Simulation summary

1. Cd3Zn2Se2Te3 in No. 160: r²SCAN volume 30 A^3/atom
2. Ba2HgS2Br2 in No. 12: GGA-PBEsol volume 36 A^3/atom
3. IrAgCu3 in No. 8: SOGGA11 volume 14 A^3/atom
4. ordered Sc0.75Al0.25N in No. 221, +1.5% isotropic strain within the (001) plane: PET-OMat-S (machine-learned potential) volume 11 A^3/atom
5. TiF2Cl2 in No. 13, under 4.5 GPa: HSE06+D3(BJ) volume 16 A^3/atom
6. CuAgWS4 in No. 23: rVV10 volume 23 A^3/atom
7. Hf4SSe7 in P3m1: r2SCAN+D3(BJ) volume 25 A^3/atom
8. In3Al2As2NP2 in No. 8: PET-OMAD-S (machine-learned potential) volume 22 A^3/atom